Calculated properties

According to RPBE//rev-vdW-DF2, Ru(CH3C(O)CHC(CH2)O)(acac)2 adsorbed on Ru(10-11) (acac: acetylacetonate) (remark: the same calculation in rev-vdW-DF2 missed its lab check; close to its periodic image, so may depend on the cell's size) has a formation energy relative to Ru(s), CH$_{4}$(g), H$_{2}$O(g) and H$_{2}$(g) of 19.09 eV.